Computed values

We ran r²SCAN+rVV10 on calcium bromide chloride (CaBrCl) (space group Pbca) and found that its ρ$_{calc}$ is 3.27 g/cm³, its formation energy with respect to competing phases is -1 meV per atom and its atomization energy per atom is 4.22 eV per atom. When KAcO2 (space group P63/mmc) is calculated with r²SCAN, the ρ$_{calc}$ is 6.09 g/cm³, the formation energy with respect to competing phases is 14 meV per atom and the atomization energy per atom is 5.28 eV per atom. We ran r²SCAN+rVV10 on Na2Ti2Sb2O (space group I4/mmm) and found that its ρ$_{calc}$ is 4.71 g/cm³, its atomization energy per atom is 4.20 eV per atom and its density of states at the Fermi level is 0.05 per eV per atom. When H4 Na4 Pt1 (space group I4/m) is calculated with r²SCAN+rVV10, the ρ$_{calc}$ is 3.78 g/cm³, the formation energy with respect to competing phases is 77 meV per atom, the atomization energy per atom is 2.48 eV per atom and the density of states at the Fermi level is 0.16 per eV per atom. When Ge1 Sb1 Sc1 (space group P4/nmm) is calculated with r²SCAN, the ρ$_{calc}$ is 6.18 g/cm³, the atomization energy per atom is 4.02 eV per atom and the density of states at the Fermi level is 0.577 per eV per atom. When Cr1 S2 Tl1 (space group R3m) is calculated with r²SCAN+rVV10, the ρ$_{calc}$ is 6.54 g/cm³, the formation energy with respect to competing phases is 1 meV per atom and the atomization energy per atom is 3.92 eV per atom. We ran r²SCAN on titanium(IV) oxysulfate (TiO(SO$_4$)) (space group Cc) and found that its ρ$_{calc}$ is 3.15 g/cm³, its formation energy with respect to competing phases is 23 meV per atom and its atomization energy per atom is 5.32 eV per atom. Experimentally, TiO(SO4) (phase not stated) has a density of 2.96 g/cm³. When Cu1 H4 Mo1 N1 S4 (space group I-4) is calculated with r²SCAN+rVV10, the ρ$_{calc}$ is 2.99 g/cm³, the formation energy with respect to competing phases is 29 meV per atom and the atomization energy per atom is 3.81 eV per atom. In the lab, it shows a density of 2.93 g/cm³ (tetragonal, X-ray density, X-ray powder diffraction). We ran r²SCAN+rVV10 on PbBI5 (space group I-4) and found that its ρ$_{calc}$ is 5.26 g/cm³, its formation energy with respect to competing phases is 96 meV per atom and its atomization energy per atom is 2.64 eV per atom. When NpTcB4 (space group Cmmm) is calculated with r²SCAN, the ρ$_{calc}$ is 10.11 g/cm³, the atomization energy per atom is 6.52 eV per atom and the density of states at the Fermi level is 0.27 per eV per atom. We ran r²SCAN+U on In2CrVO6 (space group R3) and found that its ρ$_{calc}$ is 6.37 g/cm³ and its formation energy with respect to competing phases is 44 meV per atom. When LiHF2 (space group R-3m) is calculated with rev-vdW-DF2, the ρ$_{calc}$ is 2.22 g/cm³ and the formation energy with respect to competing phases is -23 meV per atom. In experiments on LiHF2 (R-3m), the density is 2.22 g/cm³. We ran r²SCAN+D3 on antimony(III) fluoride (SbF$_3$) (space group P2$_1$/m) and found that its ρ$_{calc}$ is 4.76 g/cm³. Experimentally, SbF3 (orthorhombic, Ama2) has a density of 4.379 g/cm³ (294 K). When Al9 Ca1 Ni1 (space group P6$_3$/mmc) is calculated with r²SCAN, the ρ$_{calc}$ is 2.93 g/cm³, the formation energy with respect to competing phases is 2 meV per atom, the atomization energy per atom is 3.80 eV per atom and the density of states at the Fermi level is 0.29 per eV per atom. We ran r²SCAN+rVV10 on F3 Sn1 (space group R-3) and found that its ρ$_{calc}$ is 4.63 g/cm³, its formation energy with respect to competing phases is 37 meV per atom and its atomization energy per atom is 4.14 eV per atom. When I5 Ir1 Th1 Y3 (space group Cm) is calculated with r²SCAN+rVV10, the ρ$_{calc}$ is 6.43 g/cm³, the atomization energy per atom is 4.72 eV per atom and the density of states at the Fermi level is 0.214 per eV per atom. When AgMoO2(AsO4) (space group P21/c) is calculated with r²SCAN, the ρ$_{calc}$ is 5.15 g/cm³, the formation energy with respect to competing phases is 40 meV per atom and the atomization energy per atom is 4.59 eV per atom. When K1 O13 P4 Ta1 (space group P2$_1$2$_1$2$_1$) is calculated with r²SCAN, the ρ$_{calc}$ is 3.41 g/cm³, the formation energy with respect to competing phases is -31 meV per atom and the atomization energy per atom is 5.62 eV per atom. When Ag3Sn2Sb (space group P63/mmc) is calculated with r²SCAN, the ρ$_{calc}$ is 8.08 g/cm³, the formation energy with respect to competing phases is 108 meV per atom, the atomization energy per atom is 2.84 eV per atom and the density of states at the Fermi level is 0.44 per eV per atom. We ran r²SCAN+rVV10 on Cd1 Cs3 H5 (space group I4/mcm) and found that its ρ$_{calc}$ is 4.01 g/cm³, its formation energy with respect to competing phases is -7 meV per atom and its atomization energy per atom is 2.00 eV per atom. When KAlTe2 (space group I4/mcm) is calculated with r²SCAN+rVV10, the ρ$_{calc}$ is 4.21 g/cm³, the formation energy with respect to competing phases is -85 meV per atom and the atomization energy per atom is 3.37 eV per atom. When Cu1 In1 Mo1 O5 (space group C2) is calculated with r²SCAN, the ρ$_{calc}$ is 5.19 g/cm³, the formation energy with respect to competing phases is 170 meV per atom and the atomization energy per atom is 4.83 eV per atom. We ran r²SCAN+rVV10 on CrB-type calcium monosilicide and found that its ρ$_{calc}$ is 2.41 g/cm³, its formation energy with respect to competing phases is -62 meV per atom, its atomization energy per atom is 4.14 eV per atom and its density of states at the Fermi level is 0.38 per eV per atom. When it is measured, the density is 2.39 g/cm³ (orthorhombic, 298 K). We ran r²SCAN on B2 MgTl (space group Pm-3m) and found that its ρ$_{calc}$ is 7.95 g/cm³, its formation energy with respect to competing phases is 11 meV per atom, its atomization energy per atom is 1.93 eV per atom and its density of states at the Fermi level is 0.34 per eV per atom.